Calculations on Ba2CoFeMn2P4 in C222, no. 21 (pressure: 6 GPa) with r²SCAN+SOC yield an electronic DOS in a window of about ±0.2 eV centered on the Fermi energy of 0.636 states/eV per atom.

With r²SCAN+SOC, we obtain for Co2Ir3Ti3 in P-62m, no. 189 an electronic DOS in a window of about ±0.2 eV centered on the Fermi energy of 0.894 states/eV per atom.

Calculations on CaLaCu2As2 in P-3m1 with MGGAC (remark: doubtful: the average over energy may be far from the value at the Fermi level itself, and can even change the other way) yield an electronic DOS in a window of about ±0.2 eV centered on the Fermi energy of 0.308 states/eV per atom.

Calculations on CuLuSi in P63mc, no. 186 (+3% (0001) biaxial strain, out-of-plane dimension fixed) with LDA (VWN) yield an electronic DOS in a window of about ±0.2 eV centered on the Fermi energy of 0.189 states/eV per atom.

Calculations on AuHfZr2 in P4/mmm, no. 123 with MS-B86bl yield an electronic DOS in a window of about ±0.2 eV centered on the Fermi energy of 0.762 states/eV per atom and an avg. Fermi velocity v_F of 2.784 10⁵ m/s.

With PBEsol, we obtain for L12 Rh3Zr an electronic DOS in a window of about ±0.2 eV centered on the Fermi energy of 0.877 states/eV per atom and an avg. Fermi velocity v_F of 4.398 10⁵ m/s.

Calculations on ScTi3N4 in Pm-3m with LDA yield an electronic DOS in a window of about ±0.2 eV centered on the Fermi energy of 0.394 states/eV per atom.

Calculations on RuTaW2 in C2/m, no. 12 with HISS yield an electronic DOS in a window of about ±0.2 eV centered on the Fermi energy of 0.496 states/eV per atom and an avg. Fermi velocity v_F of 5.949 10⁵ m/s.

Calculations on Mo2P3 in P-6m2, no. 187 (+2.25% isotropic strain within the (0001) plane) with HISS yield an electronic DOS in a window of about ±0.2 eV centered on the Fermi energy of 0.125 states/eV per atom, an E_strained − E_unstrained of 15.51 meV/atom and an average in-plane stress (tensile positive) of 7.134 GPa.

With LDA, we obtain for AgPdSn in Amm2 (on the lattice of AgInSn) an electronic DOS in a window of about ±0.2 eV centered on the Fermi energy of 0.413 states/eV per atom and an avg. Fermi velocity v_F of 7.161 10⁵ m/s.

Calculations on B19 PtTi in Pmma, no. 51 with PBEsol yield an electronic DOS in a window of about ±0.2 eV centered on the Fermi energy of 0.991 states/eV per atom and an avg. Fermi velocity v_F of 3.354 10⁵ m/s.

With HSEsol, we obtain for omega-titanium an electronic DOS in a window of about ±0.2 eV centered on the Fermi energy of 0.446 states/eV per atom and an avg. Fermi velocity v_F of 2.230 10⁵ m/s.

With LDA, we obtain for CuNb4 in Fmmm, no. 69 (in the Nb4Au lattice) an electronic DOS in a window of about ±0.2 eV centered on the Fermi energy of 0.986 states/eV per atom.

Calculations on CoPtSe4 in P2/m, no. 10 (+1.5% uniaxial strain parallel to [010]) with SG4 yield an electronic DOS in a window of about ±0.2 eV centered on the Fermi energy of 0.342 states/eV per atom.

With r²SCAN+rVV10, we obtain for ZrWS2Te2 in P3m1 (at 2 GPa) an electronic DOS in a window of about ±0.2 eV centered on the Fermi energy of 0.335 states/eV per atom.

With HSE06, we obtain for Co2GeRhY2 in C2/m, no. 12 an electronic DOS in a window of about ±0.2 eV centered on the Fermi energy of 0.523 states/eV per atom.

With optB88-vdW, we obtain for In5N4P in R3m, no. 160 (-2.25% uniaxial strain parallel to [0001]) an electronic DOS in a window of about ±0.2 eV centered on the Fermi energy of 0.069 states/eV per atom.

With LDA, we obtain for C3Cr2Ta2 in C2/m, no. 12 (+2% isotropic strain within the (010) plane) an electronic DOS in a window of about ±0.2 eV centered on the Fermi energy of 0.491 states/eV per atom.

With LDA, we obtain for VGa in Cmcm (on the lattice of TaGa) an electronic DOS in a window of about ±0.2 eV centered on the Fermi energy of 0.554 states/eV per atom and an avg. Fermi velocity v_F of 2.294 10⁵ m/s.

Calculations on HfTi2Zn in P4/mmm, no. 123 with PBEsol yield an electronic DOS in a window of about ±0.2 eV centered on the Fermi energy of 0.996 states/eV per atom, a VRH shear modulus G of 57.65 GPa, a Young's modulus (Voigt–Reuss–Hill average) of 148.5 GPa, a C11 of 179.8 GPa, a C12 of 90.38 GPa and a C13 of 84.87 GPa.

With HSE12s+SOC, we obtain for BaLiSi in P63/mmc, no. 194 (remark: doubtful: it relaxed to a cell whose proportions differ from the given one's by over 8%) an electronic DOS in a window of about ±0.2 eV centered on the Fermi energy of 1.249 states/eV per atom.

Calculations on NiPd5 in P4/mmm, no. 123 with PBEsol+SOC yield an electronic DOS in a window of about ±0.2 eV centered on the Fermi energy of 1.761 states/eV per atom, a maximum local spin moment of 0.859 Bohr magnetons and a magnitude of the largest atomic orbital magnetic moment of 0.090 Bohr magnetons.

With r²SCAN+SOC, we obtain for Al2Pt2Rh in P-3m1, no. 164 an electronic DOS in a window of about ±0.2 eV centered on the Fermi energy of 0.213 states/eV per atom.

With PBEsol, we obtain for Sc2Ni3Pt in R-3m an electronic DOS in a window of about ±0.2 eV centered on the Fermi energy of 0.753 states/eV per atom, a VRH shear modulus G of 77.60 GPa, a Young's modulus (Voigt–Reuss–Hill average) of 202.3 GPa, a C11 of 277.4 GPa, a C12 of 118.6 GPa and a C13 of 114.5 GPa.

With r²SCAN+rVV10, we obtain for Mo2SSe2Te in P3m1, no. 156 an electronic DOS in a window of about ±0.2 eV centered on the Fermi energy of 0.399 states/eV per atom.

With HSE06, we obtain for AsGaInSb in P4mm, no. 99 (-0.75% isotropic strain within the (001) plane) an electronic DOS in a window of about ±0.2 eV centered on the Fermi energy of 0.326 states/eV per atom, an avg. Fermi velocity v_F of 8.972 10⁵ m/s, an E_strained − E_unstrained of 0.714 meV/atom and an average in-plane stress (tensile positive) of -0.721 GPa.

Calculations on Ca3Zn in Pm-3m, no. 221 with HSE06 yield an electronic DOS in a window of about ±0.2 eV centered on the Fermi energy of 0.853 states/eV per atom.

Calculations on RuTaVW in P4mm, no. 99 (-4.5% uniaxial strain parallel to [110]) with WC yield an electronic DOS in a window of about ±0.2 eV centered on the Fermi energy of 0.514 states/eV per atom and an avg. Fermi velocity v_F of 3.348 10⁵ m/s.

With PBEsol, we obtain for PtRh2 in P-3m1, no. 164 (in the PtPd2 lattice) an electronic DOS in a window of about ±0.2 eV centered on the Fermi energy of 1.690 states/eV per atom, an avg. Fermi velocity v_F of 3.809 10⁵ m/s, a direction-averaged Drude plasma frequency of 8.072 eV, a Drude plasma frequency for light polarized in the basal plane of 8.392 eV, a ρ_0λ averaged over transport directions of 3.761 10⁻¹⁶ Ω m² and a resistivity–mean free path product in the basal plane of 3.547 10⁻¹⁶ Ω m².

With WC, we obtain for CuPtSr in P-6m2, no. 187 an electronic DOS in a window of about ±0.2 eV centered on the Fermi energy of 0.387 states/eV per atom and an avg. Fermi velocity v_F of 6.540 10⁵ m/s.

Calculations on AsBi2N in P4/mmm, no. 123 (in the Y2AsN lattice) with WC yield an electronic DOS in a window of about ±0.2 eV centered on the Fermi energy of 0.255 states/eV per atom and an avg. Fermi velocity v_F of 6.259 10⁵ m/s.

Calculations on Eu4PdPt in C2/m, no. 12 with r2SCAN yield an electronic DOS in a window of about ±0.2 eV centered on the Fermi energy of 1.958 states/eV per atom, an electron spin polarization in an energy window around E_F of 78.97 %, a VRH shear modulus G of 7.80 GPa, a Young's modulus (Voigt–Reuss–Hill average) of 20.48 GPa, a maximum local spin moment of 6.862 Bohr magnetons and a VRH Poisson's ratio of 0.312.